{"compound": "rhombohedral ScSiSe₃", "space_group": "R3̄", "system": "nanosheet, N = 2 layers", "method": "r²SCAN+D3(BJ)", "calculated band gap [eV]": 1.56}
{"compound": "GeSi7C7Sn", "space_group": "R3m", "system": "As substituting for C (site 4 of 7), 3.57% As", "method": "r2SCAN", "lattice constant a [Å]": 3.227, "lattice constant c [Å]": 65.34, "mean distance from the doped site to its 4 nearest neighbours [Å]": 2.243, "change in volume per atom [%]": 2.370}